First-principles data

We ran PBEsol on cubic cesium lead trichloride and found that its formation energy is -1.56 eV per atom.

We ran PBE+D3(BJ) on a 2D sheet of GaSe (gallium(II) selenide) and found that its ionization energy is 5.84 eV.

When a 2D sheet of ZrS₂ (zirconium(IV) sulfide) (two layers, parallel, S over a deeper S) is calculated with LDA, the binding energy of the two layers is 0.211 J/m².

When a 2D sheet of HfSTe (two layers, turned 180°, Te over S) is calculated with MS2 (remark: doubtful), the work function is 4.89 eV.

We ran PBE on InLiO (P4/mmm) and found that its volume is 13.8 Å³ per atom.

We ran PBE on a 2D sheet of WSSe (two layers, turned 180°, Se over S) (remark: doubtful) and found that its ionization energy is 5.74 eV.

When HfVCN (P4/mmm) is calculated with PET-OMat-S (machine-learned potential), the bulk modulus is 253 GPa.

We ran PW91 on ZnHgS₂ (Pmn2₁) and found that its volume is 23.6 Å³ per atom.

We ran PBEsol on Fe₂CoAu (Pmmm) and found that its magnetic moment is 1.76 μB per atom.

We ran r²SCAN on LiBiTe₂ (I4₁/amd) (remark: doubtful) and found that its hole mass (harmonic mean over directions) is 0.479 m_e.

We ran r²SCAN+rVV10 on SrGa2 (I41/amd) (remark: doubtful: it includes the strain energy of another functional's geometry) and found that its formation energy is -0.56 eV per atom.

We ran PBEsol on Cd₂TeSe (P4/nmm) (4 + 4 superlattice) (remark: doubtful: the k-mesh, or the interpolation on it, may be too coarse) and found that its density of states within about 0.4 eV of the Fermi level is 0.264 states/eV per atom.

When a 2D sheet of CdCl₂ (cadmium(II) chloride) is calculated with PBEsol+D3, the ionization energy is 8.05 eV.

We ran LDA on a 2D sheet of WS₂ (tungsten disulphide) (two layers, parallel, S over S) and found that its ionization energy is 5.82 eV.

When a 2D sheet of AsSbSe₂Te (two layers, turned 180°, Se over Te) is calculated with LDA (remark: doubtful: the k-points may have missed a band edge, or a crossing of bands), the electron affinity is 4.83 eV.

We ran PBE0@PBE on InGaAl₂O₆ (Cm) (1 + 1 superlattice) and found that its calculated band gap is 5.23 eV.